LAK + defect scattering theory run on TiSi2 in Fddd, Sb on Ti's site, with a the shortest axis and c the longest (remark: not checked against measurements) finished: Δρ0,avg/c in the dilute limit = 34.1 μΩ cm per at.%